Calculated properties

Q: What does rigid-ion Morse (force field) give for Sn$_{2}$SiGeO$_{8}$ (Immm, No. 71)?
A: The volume is 10.4 Å3/atom.

Task: estimate the r2SCAN meta-GGA result for GeSi3 (C2/m).
Answer: mean separation ⟨d⟩ between germanium and its 4 closest neighbors 2.403 Å